Sr4MnO5 [Pmmm] was studied in DFT-PBE, where its volume equals 16.0 Å³/atom.
Within DFT-r2SCAN, MnFe2S4 [Fd-3m] is found to have a volume of 18.3 Å³/atom.